Computed values

Calculations on cubic CsRbV2N4 (space group F-43m, no. 216) with HSE yield a formation energy of -0.80 eV per atom. With mBEEF, we obtain for orthorhombic ZrTi3 (space group Cmcm, no. 63) (remark: doubtful: it includes the strain energy of another functional's geometry) a formation energy of 0.05 eV per atom. With LDA, we obtain for rhombohedral NaBaCaAgBr6 (space group R3, no. 146) a formation energy of -1.88 eV per atom. Calculations on hexagonal AgPdGa (space group P-6m2, no. 187) with r²SCAN yield a formation energy of -0.31 eV per atom. Calculations on Co2SiGe2 (space group P-3m1) with GGA-PBEsol yield a formation energy of -0.30 eV per atom. Calculations on monoclinic InAl2GaAsBi3 (space group Pm, no. 6) with PET-MAD-S 1.6 (machine-learned potential) yield a formation energy of -0.11 eV per atom. With r²SCAN, we obtain for BaCd2AgSi (space group I4mm) a formation energy of -0.30 eV per atom. Calculations on RuCuAl6 (space group Cmmm) with PET-OMAD-S (machine-learned potential) yield a formation energy of -0.21 eV per atom. With r²SCAN-L, we obtain for tetragonal Ta3W2 (space group I4/mmm, no. 139) a formation energy of -0.08 eV per atom. With r²SCAN, we obtain for Mg2Cd2STe3 (space group Cm) a formation energy of -0.89 eV per atom. With TPSS, we obtain for cubic Ba3GaO (space group Pm-3m, no. 221) a formation energy of -1.20 eV per atom. Calculations on orthorhombic In5P2As2Sb (space group Imm2, no. 44) with r²SCAN yield a formation energy of -0.33 eV per atom. With GGA-PBEsol, we obtain for tetragonal NbRuSi (space group P4/nmm, no. 129) a formation energy of -0.58 eV per atom. With r²SCAN, we obtain for orthorhombic AsNbO4 (space group Cmc21, no. 36) a formation energy of -2.11 eV per atom. With HSE, we obtain for hexagonal CePdSb (space group P63/mmc, no. 194) a formation energy of -1.61 eV per atom. Calculations on monoclinic Ga2BAlN3P (space group Pm, no. 6) with r²SCAN yield a formation energy of -0.73 eV per atom. With optB88-vdW, we obtain for tetragonal CaZn2Ag2 (space group I4/mmm, no. 139) a formation energy of -0.24 eV per atom. Calculations on rhombohedral In5P3AsSb (space group R3m, no. 160) with MS1 (remark: doubtful: it includes the strain energy of another functional's geometry) yield a formation energy of -0.19 eV per atom. Calculations on tetragonal Ti2ZnSn (space group I4/mmm, no. 139) with mBEEF yield a formation energy of -0.36 eV per atom. Calculations on tetragonal ScPdGa5 (space group P4/mmm, no. 123) with HSE yield a formation energy of -0.55 eV per atom. With LDA, we obtain for orthorhombic Zr2Pt (space group Immm, no. 71) (remark: doubtful: it includes the strain energy of another functional's geometry) a formation energy of -0.72 eV per atom. Calculations on IrNiCuAl3 (space group P4mm) with rev-vdW-DF2 yield a formation energy of -0.61 eV per atom. With r²SCAN, we obtain for tetragonal AgNi2AlO4 (space group I-42m, no. 121) (remark: doubtful: the run may have ended in a false, metastable or unconverged electronic or spin state) a formation energy of -1.38 eV per atom. Calculations on Ca2Cu3Sb (space group R-3m) with TM yield a formation energy of -0.22 eV per atom.